ZrSSe/HfSe₂ heterobilayer (top/bottom) in AbC/AcB stacking, upper layer Se-Zr-S bottom to top, sites lettered from the bottom, anions in capitals, strained to a common lattice by optB86b-vdW (remark: not checked against measurements; sensitive to the choice of valence shells) → interlayer spacing between the facing atomic planes 3.097 Å
α-cristobalite SiO₂(101) slab bearing 4.9 single silanols (≡Si-OH) per square nanometer of surface, band of the Si-O stretch of OH bonded to Hf and Si (one mode per cell) at the reacting site before the step O-HfCl(OH)2* + H2O → O-Hf(OH)3* + HCl (earlier: HfCl4 binds at O-H and loses Cl as HCl, then H2O replaces the grafted group's Cl with OH, releasing HCl (twice)), 1.6 nm² cell by rev-vdW-DF2 (remark: such values missed their lab check in r2SCAN+rVV10) → harmonic wavenumber 807 cm-1
gas-phase dissociative electron attachment e⁻ + TeH(NEt2) → TeH + NEt2⁻ by PBE0-D3(BJ)//ωB97X-D3(BJ) (remark: not checked against measurements) → thermochemical threshold energy at 0 K 0.98 eV
aqueous [Ti(C₂H₈O₇P₂)(OH)₂(H₂O)₂]²⁺ ion, octahedral, singlet, ligand bound by 2 phosphoryl O, protonated at alcohol O and phosphoryl O ×4; ligand, in any protonation state: 1-hydroxyethane-1,1-diphosphonate by B3LYP-D4/C-PCM with no outer waters → O-H bond length of the most positive H 0.977 Å, zero-point energy 541.6 kJ/mol, coordination number of Ti 6
Sn-doped MgZnO₂ (Pmc2₁), 12.5% Sn_Mg, 2.6×10²¹ cm⁻³, ordered alloy, periodic array of neutral dopants, at the undoped r2SCAN lattice, no spin-orbit coupling by LAK on r²SCAN geometries (remark: not checked against measurements; the host is distorted throughout the cell) → mean energy of the Sn p level in the conduction band (above the valence band edge) 5.46 eV, bottom of the Sn p level in the conduction band (above the valence band edge) 4.99 eV, top of the Sn p level in the conduction band (above the valence band edge) 6.54 eV, filling of the Sn p level in the conduction band 0.0 %, share on Sn of the Sn p level in the conduction band 30 %
thermal-mode ALD of Al₃Ti, step 1 Ti(CH₃)Cl₃, step 2 Al(CH₃)₃, on the Al-terminated Al₃Ti(110) growth surface, doses: 10 Pa for 2 s then 100 Pa for 10 s, with 5 s purges by a mean-field microkinetic model on r²SCAN+rVV10//rev-vdW-DF2 (worse than guessing on published processes) (remark: this model missed its lab check; growth from the precursor alone may be false; the model has no sink for the precursor's carbon, so any that stays limits growth; saturation is unsure, as dense layers rebuild the surface; no growth of Al3Ti, with solid TiC favoured; that may be false, as this functional puts deposition too far uphill; not yet steady) → net Al growth per cycle (200 °C) 0.050 atoms/nm², net Ti growth per cycle (200 °C) 0.00 atoms/nm²
rs-AlN with 4.17 cation% Zn and 4.17 cation% Ge, stress-free, one quasi-random Al44Zn2Ge2N48 cell by HSE06 on r²SCAN+rVV10 geometries (remark: this method missed its lab check) → calculated band gap (counting any defect levels) 4.3 eV
volume diffusion of Mn in fcc Ir by RPBE (remark: the same calculation in r2SCAN missed its lab check) → energy of the substitutional Mn above the most stable state of Mn there 0.00 eV, energy of the pair of substitutional Mn and a vacancy on Ir sites above the most stable state of Mn there 1.56 eV
HZO (Pc, #7), Sr-Sr pair (Sr_Hf–Sr_Hf), polar orthorhombic phase, Hf and Zr in alternate (001) planes, charge -1, spin 1/2, about C1 symmetry, nucleus: O with 1 O at 2.06 Å, 1 Hf at 2.11 Å, 1 Zr at 2.11 Å and 1 Sr at 2.28 Å, with the most spin by HSE06 hybrid DFT (remark: this charge is never the stable one) → isotropic ¹⁷O hyperfine coupling a -62.8 MHz, axial ¹⁷O hyperfine coupling b (A∥ = a + 2b) -94.9 MHz, quadrupole coupling eQVzz/h of ¹⁷O -9.46 MHz, field-gradient asymmetry η 0.38, net spin on the atom (in its Voronoi cell) 0.583 electrons, net s spin on the atom (in its PAW sphere) 0.012 electrons
isolated Ag adatom on a 1T-PtS₂ monolayer by r²SCAN+rVV10 (remark: may depend on the cell and k-mesh) → distance to the nearest S atom (at its lowest site) 2.60 Å, height above the clean surface's outermost atom (at its lowest site) 1.73 Å, Bader charge (at its lowest site) 0.44 e, magnitude of its Hirshfeld spin moment (at its lowest site) 0.08 μB
HF₂⁻-mediated Si–O bond scission in the SiO₂ model cluster Si(OSiH₃)F₂-OSiH₃ in water, 4 further explicit waters, etchant at 1 mol/L, associative path by LC-ωPBE-D3(BJ)/SMD//B3LYP-D4 (remark: this method missed its lab check; the change with temperature is unreliable; rough, as its top isn't a saddle) → log10 of the Eyring rate per bond in s⁻¹ (80 °C, 1 mol/L of etchant) 6.5
gas-phase dissociative electron attachment e⁻ + SbMe2(OSiMe3) → SbMe(OSiMe3)⁻ + CH3 by CCSD(T)//ωB97X-D3(BJ) (remark: not checked against measurements) → thermochemical threshold energy at 0 K 1.33 eV
adsorbate-free Ta(110) surface, ordered monolayer of the phosphonic acid C6H2F5O3P (R-PO(OH)2 → RPO3H* + ½ H2, R = pentafluorophenyl), 4.35 molecules per nm², 2 per cell by rev-vdW-DF2 (remark: this kind of calculation missed its lab check; such changes were mostly too negative) → change in work function on coating -1.13 eV
parallel bilayer of GaSe-type AlSe on ZrS2 in AbC CaaC stacking, sites lettered from the bottom, anions in capitals, strained to a common lattice by HSE06-D3(BJ) on r²SCAN+rVV10 geometries (remark: not checked against measurements) → electrostatic potential step (vacuum above minus below) 84.5 mV
amorphous mixed oxide of indium, gallium and zinc in the atomic proportions 2:1:3, In atom (bonded to 6 O at 2.08 to 2.35 Å), defect-free, quenched sample 4 by HSE06 on r²SCAN geometries (remark: such values missed their lab check, which had only other elements; a learned potential made the glass) → quadrupole coupling C_Q of ¹¹⁵In 293 MHz
amorphous mixed oxide of indium, gallium and zinc in the atomic proportions 1:3:6, Zn atom (bonded to 4 O at 1.92 to 2.16 Å), defect-free, quenched sample 5 by r2SCAN meta-GGA (remark: such values missed their lab check; a learned potential made the glass) → quadrupole coupling C_Q of ⁶⁷Zn 31.7 MHz, field-gradient asymmetry η 0.20